EAM (force field) run on TaW7 in No. 123, +1% biaxial strain in the (100) plane finished: ΔE vs. the undeformed cell = 5.116 meV atom⁻¹, average in-plane stress (tensile positive) = 5.007 GPa
SevenNet-0 (machine-learned potential) run on WMoO6, sheet, +1% biaxial strain in its plane finished: ΔE vs. the undeformed cell = 2.335 meV atom⁻¹, mean in-plane 2D stress (positive = tensile) = 2.001 N/m
PET-OMAD-S+D3(BJ) (machine-learned potential) run on NaMgSb in No. 129, -2% uniaxial strain along [110] finished: ΔE vs. the undeformed cell = 1.468 meV atom⁻¹, stress along the uniaxial loading direction (positive for tension) = -0.931 GPa
PET-MAD-S 1.6 (machine-learned potential) run on Ti3AlC2 in P63/mmc, -2% biaxial strain in the (11-20) plane finished: ΔE vs. the undeformed cell = 11.62 meV atom⁻¹, average in-plane stress (tensile positive) = -7.635 GPa
SevenNet-l3i5+D3(BJ) (machine-learned potential) run on Rb3NbO4 in No. 121, +4.5% biaxial strain in the (100) plane finished: ΔE vs. the undeformed cell = 9.580 meV atom⁻¹, average in-plane stress (tensile positive) = 1.425 GPa
PET-MAD-S 1.6 (machine-learned potential) run on ScAg2O4 in I41/a, +1.5% uniaxial strain along [001] finished: ΔE vs. the undeformed cell = 1.750 meV atom⁻¹, stress along the uniaxial loading direction (positive for tension) = 3.177 GPa
GGA-PBEsol run on Pb4Ga4GeS12 in P-421c, +2.4% biaxial strain in the (001) plane finished: ΔE vs. the undeformed cell = 5.029 meV atom⁻¹, average in-plane stress (tensile positive) = 1.413 GPa
r2SCAN+rVV10 run on tin telluride in No. 62, -0.5% uniaxial strain along [010] finished: ΔE vs. the undeformed cell = 0.087 meV atom⁻¹, stress along the uniaxial loading direction (positive for tension) = -0.177 GPa
GFN1-xTB (tight binding) run on Pb3CdTe4 in No. 166, +2.4% biaxial strain in the (0001) plane, other dimensions held finished: ΔE vs. the undeformed cell = 16.39 meV atom⁻¹, average in-plane stress (tensile positive) = 3.476 GPa
r2SCAN+D3(BJ)+SOC run on Hf2Ge in No. 140, +3% uniaxial strain along [110] (remark: doubtful) finished: ΔE vs. the undeformed cell = 11.51 meV atom⁻¹
PET-OMAD-S (machine-learned potential) run on Sc6Zr3SO2 in C2/m, +6.75% shear strain between [001] and [010] finished: ΔE vs. the undeformed cell = 10.05 meV atom⁻¹, τ_shear = 2.696 GPa
optB88-vdW run on ordered Hf0.5Zr0.5I2Cl in No. 5, +2% biaxial strain in the (001) plane finished: ΔE vs. the undeformed cell = 3.062 meV atom⁻¹, average in-plane stress (tensile positive) = 0.679 GPa
LAK run on BaSrAgBi in No. 216, +2% biaxial strain in the (111) plane, other dimensions held finished: ΔE vs. the undeformed cell = 5.317 meV atom⁻¹, average in-plane stress (tensile positive) = 1.179 GPa
PET-OMat-S (machine-learned potential) run on Mn3Pt7 in No. 12, -3% uniaxial strain along [010] finished: ΔE vs. the undeformed cell = 5.551 meV atom⁻¹, stress along the uniaxial loading direction (positive for tension) = -3.848 GPa
PBEsol+D3(BJ) run on ordered Ga0.75Al0.25P0.25As0.75 in No. 25, +3% uniaxial strain along [100], other dimensions held finished: ΔE vs. the undeformed cell = 8.618 meV atom⁻¹, stress along the uniaxial loading direction (positive for tension) = 4.141 GPa
GGA-PBEsol run on Cd4ZnHgSe5Te in Cm, -1.5% uniaxial strain along [001] finished: ΔE vs. the undeformed cell = 0.843 meV atom⁻¹, stress along the uniaxial loading direction (positive for tension) = -0.581 GPa
SevenNet-l3i5 (machine-learned potential) run on Mg4ZnS5 in R3m, +1.5% uniaxial strain along [11-20], other dimensions held finished: ΔE vs. the undeformed cell = 1.433 meV atom⁻¹, stress along the uniaxial loading direction (positive for tension) = 1.345 GPa
LDA run on Mn2Ga2Si in P-3m1, -3% biaxial strain in the (0001) plane, other dimensions held finished: ΔE vs. the undeformed cell = 34.26 meV atom⁻¹, average in-plane stress (tensile positive) = -14.06 GPa
PET-OMat-S (machine-learned potential) run on BaSrCl4 in P4/mmm, +0.8% biaxial strain in the (110) plane finished: ΔE vs. the undeformed cell = 0.807 meV atom⁻¹, average in-plane stress (tensile positive) = 0.506 GPa
PET-MAD-S 1.6 (machine-learned potential) run on Ni4V2Ge5 in No. 72, +2% uniaxial strain along [100] finished: ΔE vs. the undeformed cell = 2.650 meV atom⁻¹, stress along the uniaxial loading direction (positive for tension) = 3.077 GPa
MACE-MPA-0 (machine-learned potential) run on ordered PbS0.4Se0.2Te0.4 in No. 107, +2.4% biaxial strain in the (110) plane, other dimensions held finished: ΔE vs. the undeformed cell = 8.510 meV atom⁻¹, average in-plane stress (tensile positive) = 1.651 GPa
HSE run on TiRh7 in No. 225, +1% biaxial strain in the (110) plane finished: ΔE vs. the undeformed cell = 4.627 meV atom⁻¹, average in-plane stress (tensile positive) = 5.343 GPa
SevenNet-0 (machine-learned potential) run on Mn6S4SeTe in No. 8, +1.5% uniaxial strain along [001] (remark: not the ground state) finished: ΔE vs. the undeformed cell = 0.754 meV atom⁻¹, stress along the uniaxial loading direction (positive for tension) = 0.669 GPa
PET-OMat-S (machine-learned potential) run on NiAl4 in No. 87, -1.2% biaxial strain in the (001) plane finished: ΔE vs. the undeformed cell = 2.032 meV atom⁻¹, average in-plane stress (tensile positive) = -1.901 GPa